Simulation summary

NiAu2 (space group No. 12)
functional: PBEsol
shortest nearest-neighbor distance: 2.439 Å

Ti3Fe5RuSi3 (space group No. 44)
functional: HISS+SOC
calculated E_g: 2.1 eV